Ta5Al3C (space group P63/mcm)
functional: r²SCAN
root-mean-square Fermi velocity: 4.06 10⁵ m/s
plasma frequency along a: 2.39 eV
plasma frequency along b: 2.39 eV
plasma frequency along c: 3.68 eV

ZrGe (space group Pm3̄m)
functional: r²SCAN
root-mean-square Fermi velocity: 3.97 10⁵ m/s
plasma frequency along a: 5.49 eV
plasma frequency along b: 5.49 eV
plasma frequency along c: 5.49 eV

CaCu4In (space group F-43m)
functional: r²SCAN
root-mean-square Fermi velocity: 5.77 10⁵ m/s
plasma frequency along a: 5.12 eV
plasma frequency along b: 5.12 eV
plasma frequency along c: 5.12 eV

Sr₂IrGa (space group R3m)
functional: r²SCAN
root-mean-square Fermi velocity: 4.87 10⁵ m/s
plasma frequency along a: 3.60 eV
plasma frequency along b: 3.60 eV
plasma frequency along c: 2.72 eV